Calculated properties

- KIrS2 (R-3m, #166): HSEsol calculated band gap 2.24 eV
- ordered Mg0.4Cd0.6S0.2Te0.8 (Cm, #8): vdW-DF2 mean electron effective mass 0.11 electron masses
- TaCo2Al5 (I4/mmm, #139), (100) surface, 5.8 Å film: r²SCAN+rVV10 work function 4.69 eV
- ordered Sr0.5Ca0.5ZnCl4 (I-4, #82): PBEsol+D3(BJ) (remark: doubtful) hole mass (harmonic mean over directions) 1.510 m_e
- Ti6GaSi (P-6m2, #187), Si-site As, 1 in 6: SevenNet-l3i5 (machine-learned potential) substitution energy -0.33 eV
- silver aluminum selenide (AgAlSe2) (P-4m2, #115), neutral Se vacancy, 32-atom cell, from the pure elements: MACE-MPA-0 (machine-learned potential) formation energy 1.99 eV
- matlockite-type BaFI (P4/nmm, #129), F-site S, 1 in 8: PBEsol+D3(BJ) net spin moment of the cell 0.959 μB, largest spin moment on one atom 0.474 μB
- ordered Ba1.5Sr1.5LaIn4 (I4/mmm, #139): WC (remark: doubtful: it includes the strain energy of another functional's geometry) formation energy -0.52 eV per atom
- AgAl (P21/m, #11), neutral Al on the Ag site (site 1 of 2), 32-atom cell: SCAN+rVV10 density of states within about 0.4 eV of the Fermi level 0.238 states/eV per atom
- In3Se4 (C2/m, #12), (110) surface, 11.4 Å film: SCAN+rVV10 calculated band gap 0.00 eV [lab value: In3Se4 (phase not stated): optical gap = 0.55 eV (approximate, self-doped n-type)]
- Ag3Cu (P4/nmm, #129), (100) surface, 7.1 Å film: DFT (PBEsol) work function 4.31 eV
- Be2H3BO5 (P1, #1), 2D form, 2 layers: MACE-MPA-0+D3(BJ) (machine-learned potential) cleavage energy 2.32 J/m²